{"compound": "MnFe2Ga(110) surface", "space_group": "Fm-3m, no. 225", "system": "4.0 Å film", "method": "DFT (PBEsol)", "remark": "not the ground state", "mean distance to the nearest neighbour [Å]": 2.292, "distance between the film's outermost nuclei [Å]": 2.718, "shortest distance between two atoms [Å]": 2.209}